Computed values

crystal  space group  case  theory  remark  result  lab value
ordered GeS0.5Se0.5  P21/m  2D sheet, 2-layer  PW91  -  EA 3.52 eV  -
CrSi  P213  -  r2SCAN  -  DOS within ~0.2 eV of E_F 0.965 states/eV per atom  -
(11-20)-oriented MgCd2ZnS4 surface  P3m1  film 10.0 angstroms in thickness  PBEsol  -  calculated E_g 2.08 eV  -
Ni  Fm-3m  (001) surface, 8.7 Å film  PBEsol  -  electron work function 5.06 eV  work function 5.22 eV ((001) face)
aluminum antimonide (AlSb)  R-3m  2D sheet, 1L  r²SCAN+D4  -  DOS within ~0.2 eV of E_F 0.439 states/eV per atom  -
Hf3Zr2N5  R-3m  -  r2SCAN  -  DOS within ~0.4 eV of E_F 0.288 states/eV per atom  -
(1 0 0)-oriented ordered Sn0.5Ge0.5 surface  C2/m  film 5.4 angstroms in thickness  PBE  doubtful  DOS within ~0.2 eV of E_F 0.436 states/eV per atom  -
(11-20)-oriented AgRu surface  P-6m2  film 5.4 angstroms in thickness  PET-OMat-S (machine-learned potential)  doubtful  γ_surf 1.20 J m-2  -
magnesium chloride (MgCl2)  Pmma  2D sheet, 3-layer  LDA  -  EA 3.58 eV  -
SnGe3Si2N8  Pm  neutral Ge-site vacancy (site 3 of 3), 28-site supercell  PBE  -  average displacement of first-nearest-neighbor atoms away from the defect site -0.058 angstrom; largest host-atom relaxation distance 0.336 angstrom  -
Li4GeS3O  Cmc21  Al at the Ge position, 1/4 substitution  PBE  -  a 9.622 angstrom; b 8.810 angstrom; c 6.961 angstrom; average distance from the impurity site to its closest neighbour 1.779 angstrom; volumetric strain based on volume per atom -0.712 %  -
Al13Ge2P12As3  Cm  close pair  PBE  doubtful: the reference from which the result counts may be unsound  pairwise interaction energy ΔE_int (positive = repulsive) -0.021 eV  -
(1 0 0)-oriented Fe2Ni3 surface  C2/m  film 7.2 angstroms in thickness  PBEsol  -  avg. NN distance r_NN 2.395 angstrom; film thickness measured between the outermost atomic centers 6.163 angstrom; shortest interatomic distance 2.369 angstrom  -
diamond cubic silicon  Fd-3m  neutral O at an interstitial site, 32-atom supercell, elemental reference states  PBEsol  -  formation energy -2.57 eV  -
(11-20)-oriented wurtzite gallium phosphide surface  -  film 3.9 angstroms in thickness  MACE-MPA-0 (machine-learned potential)  -  γ_surf 0.64 J m-2  GaP (F-43m): surface energy 1.5 J/m² (single crystal, (110) face, indentation bend fracture)
ordered AlAs0.5P0.5  P-4m2  -  MS2  -  calculated E_g 1.61 eV  -
In2NSb  R3m  -  PET-OMat-S (machine-learned potential)  -  atomic volume 24.7 Å3/atom  -
La4MgOS6  P63mc  Cu at the Mg position, 1/4 substitution  PBE  -  a 9.514 angstrom; c 6.875 angstrom; average nearest-neighbor distance at the 6-coordinate dopant site 2.734 angstrom; volumetric strain based on volume per atom -0.296 %  -
ZrMoCS  P-6m2  -  PET-OMAD-S (machine-learned potential)  -  C44 115.5 GPa  -
WTiNb2O8  Pm  -  LDA  -  calculated E_g 0.00 eV  -
(1 1 0)-oriented CsCl-type LiPd surface  Pm-3m  film 8.3 angstroms in thickness  PBE  -  γ_surf 1.01 J m-2  -
ordered WGe0.75Si1.25  Pm  -  PBEsol  -  DOS within ~0.4 eV of E_F 0.180 states/eV per atom  -
2H-germanium  -  -  HSE06  -  calculated HOMO-LUMO energy gap ΔE_HL 0.115 eV  -
Pb5SSe2Te2  R3m  -  r2SCAN  doubtful  orientationally averaged effective hole mass (harmonic average) 0.141 m_0  -
Ga4TeSe2S  P3m1  neutral Ga-on-Se antisite (site 1 of 2), 32-site supercell  PBE+D3(BJ)  doubtful: the moment doesn't fit the electron count, so bands are partly filled on this k-mesh  calculated HOMO-LUMO energy gap ΔE_HL 0.000 eV  -
211 MAX phase vanadium aluminum carbide  -  Zn at the Al position, 1/8 substitution  PBEsol  doubtful: it includes the strain energy of another functional's geometry  ΔE_sub 0.56 eV  -
Bi2Sb2STeSe4  Pm  sheet, 1 layer  PBE+D3(BJ)  -  energy of cleavage 0.40 J m-2  -
(11-20)-oriented Cu2SeBr surface  R3m  film 7.7 angstroms in thickness  PBEsol  -  γ_surf 0.31 J m-2  -
(0 1 0)-oriented VCrAs2 surface  Pmc21  film 6.2 angstroms in thickness  MACE-MPA-0 (machine-learned potential)  -  γ_surf 1.65 J m-2  -
YScN2  P4/mmm  -  PET-MAD-S 1.6 (machine-learned potential)  -  E_form -2.02 eV atom⁻¹  -
(1 1 0)-oriented fluorite-type Al2Cu surface  -  film 6.1 angstroms in thickness  LDA  -  DOS within ~0.2 eV of E_F 0.440 states/eV per atom  -
TiSiC2  P3m1  -  PBE  -  calculated largest eigenvalue gap in the neighborhood of the Fermi level 0.858 eV; calculated HOMO-LUMO energy gap ΔE_HL 0.858 eV  -